LuSbO4 (P21/c) by r2SCAN => volume 12 Å³ per atom
LaScNi2Si2 (P-3m1) by r2SCAN => volume 18 Å³ per atom